Calculated properties

With DFT-r2SCAN, we obtain for W3MoRe2C6 [P-6, No. 174] a modulus of rigidity of 300 GPa and a modulus of elasticity in tension of 723 GPa. Calculations on LiMg4Pd4GeSb3 [R3m, No. 160] with DFT-PBEsol yield a modulus of rigidity of 35 GPa and a modulus of elasticity in tension of 92 GPa. With r²SCAN+U, we obtain for Zn4NiO5 [P1, No. 1] a modulus of rigidity of 25 GPa and a modulus of elasticity in tension of 72 GPa. With DFT-r2SCAN, we obtain for ScGa3S6 [P-31c, No. 163] a modulus of rigidity of 12 GPa and a modulus of elasticity in tension of 29 GPa. With DFT-r2SCAN, we obtain for ScMg4Hf3Ir8 [Pm-3m] a modulus of rigidity of 98 GPa and a modulus of elasticity in tension of 252 GPa. Calculations on ZnAlAsS [R3m, No. 160] with DFT-r2SCAN yield a modulus of rigidity of 40 GPa and a modulus of elasticity in tension of 102 GPa. With r²SCAN+rVV10, we obtain for Ga5Si2As5Te4 [C222] a modulus of rigidity of 24 GPa and a modulus of elasticity in tension of 60 GPa. Calculations on Ba2ScGaO5 [Imma, No. 74] with DFT-r2SCAN yield a modulus of rigidity of 63 GPa and a modulus of elasticity in tension of 159 GPa. Calculations on K2PrSbS4 [P-1, No. 2] with r²SCAN+rVV10 yield a modulus of rigidity of 20 GPa and a modulus of elasticity in tension of 51 GPa. With DFT-r2SCAN, we obtain for MoTcSi [Pnma, No. 62] a modulus of rigidity of 80 GPa and a modulus of elasticity in tension of 217 GPa. Calculations on ThAl4C4 [I4/m] with DFT-r2SCAN yield a modulus of rigidity of 113 GPa and a modulus of elasticity in tension of 279 GPa. Calculations on HgGa2Te2 [P-6m2] with r²SCAN+rVV10 yield a modulus of rigidity of 14 GPa and a modulus of elasticity in tension of 35 GPa. With DFT-r2SCAN, we obtain for GaGeP [P3m1, No. 156] a modulus of rigidity of 57 GPa and a modulus of elasticity in tension of 138 GPa. Calculations on Mg2HgTe3 [P31, No. 144] with DFT-r2SCAN yield a modulus of rigidity of 14 GPa and a modulus of elasticity in tension of 36 GPa. Calculations on Cs6TlGaSb4 [P21/m, No. 11] with DFT-r2SCAN yield a modulus of rigidity of 4 GPa and a modulus of elasticity in tension of 11 GPa. Calculations on K2HfO3 [Cmc21] with DFT-r2SCAN yield a modulus of rigidity of 25 GPa and a modulus of elasticity in tension of 64 GPa. Calculations on RuTa2O6 [P42/mnm] with DFT-r2SCAN yield a modulus of rigidity of 92 GPa and a modulus of elasticity in tension of 244 GPa. Calculations on ErCl3 [C2/m, No. 12] with r²SCAN+rVV10 yield a modulus of rigidity of 7 GPa and a modulus of elasticity in tension of 19 GPa. With DFT-r2SCAN, we obtain for ZrTiC2 [R-3m] a modulus of rigidity of 175 GPa and a modulus of elasticity in tension of 423 GPa. Calculations on Mn2AlHf2N5 [R3m] with DFT-r2SCAN yield a modulus of rigidity of 92 GPa and a modulus of elasticity in tension of 238 GPa. With r²SCAN+U, we obtain for paramontroseite VO2 a modulus of rigidity of 73 GPa and a modulus of elasticity in tension of 187 GPa. Calculations on LiMgTiWO6 [R3, No. 146] with r²SCAN+rVV10 yield a modulus of rigidity of 101 GPa and a modulus of elasticity in tension of 253 GPa. Calculations on PtAlGe [F-43m] with DFT-PBEsol yield a modulus of rigidity of 31 GPa and a modulus of elasticity in tension of 87 GPa. Calculations on Cr3VO6 [R3, No. 146] with r²SCAN+U+rVV10 yield a modulus of rigidity of 98 GPa and a modulus of elasticity in tension of 258 GPa. Calculations on Sc3Re2GeB2 [I4cm, No. 108] with DFT-r2SCAN yield a modulus of rigidity of 64 GPa and a modulus of elasticity in tension of 169 GPa. Calculations on MoCoGa [F-43m, No. 216] with r²SCAN+rVV10 yield a modulus of rigidity of 100 GPa and a modulus of elasticity in tension of 259 GPa. With r²SCAN+U, we obtain for TlCuF6 [R-3, No. 148] a modulus of rigidity of 25 GPa and a modulus of elasticity in tension of 62 GPa. With DFT-r2SCAN, we obtain for LiSr6Y2O9 [P-31m] a modulus of rigidity of 61 GPa and a modulus of elasticity in tension of 152 GPa. With DFT-r2SCAN, we obtain for NH4AlGeO4 [Cc, No. 9] a modulus of rigidity of 35 GPa and a modulus of elasticity in tension of 88 GPa. With r²SCAN+rVV10, we obtain for Na2SnBi3 [Pmn21, No. 31] a modulus of rigidity of 12 GPa and a modulus of elasticity in tension of 30 GPa. Calculations on YTc4Si2 [Cmmm] with r²SCAN+rVV10 yield a modulus of rigidity of 99 GPa and a modulus of elasticity in tension of 251 GPa. With r²SCAN+rVV10, we obtain for HfBeSi [P-6m2, No. 187] a modulus of rigidity of 129 GPa and a modulus of elasticity in tension of 302 GPa.